single Rh adatom at an A-type step on Rh(111) with Sb in every other edge site / DFT-PBEsol (remark: the adatom is metastable, as it's lower once it enters or rearranges the surface; the added element's arrangement is assumed) / energy at the lower step edge relative to the terrace -1.182 eV
single Cu adatom at an A-type step on Cu(111) with Co in every other edge site / DFT-PBEsol (remark: the added element's arrangement is assumed) / energy at the lower step edge relative to the terrace -0.776 eV
a single Ru adatom at a B step (with a triangular microfacet), with Sb in every third site of its edge, of Ru(0001) / r²SCAN+rVV10 (remark: the adatom is metastable, as it's lower once it enters or rearranges the surface; the program warned about an electronic state; functionals disagree on its spin; the slab's magnetism may be an artefact; the added element's arrangement is assumed) / energy at the lower step edge relative to the terrace -0.630 eV
a single Ir adatom at a B step (with a triangular microfacet), with Ta in every second site of its edge, of Ir(111) / r²SCAN+rVV10 (remark: the added element's arrangement is assumed) / energy at the lower step edge relative to the terrace -1.313 eV